DFT-r2SCAN gives V₃B₄ (space group Immm, No. 71) (at T = 300 K) (remark: metallic, and in good metals electrons carry most of the heat; the lattice part leaves out scattering by electrons, so may be too high) an electronic contribution to the thermal conductivity at 300 K (Wiedemann–Franz law) of 72 W m⁻¹ K⁻¹, a lattice thermal conductivity along the a axis of 130 W m⁻¹ K⁻¹, a lattice thermal conductivity κl in the b direction of 110 W m⁻¹ K⁻¹ and a κ_lat (c axis) of 83 W m⁻¹ K⁻¹.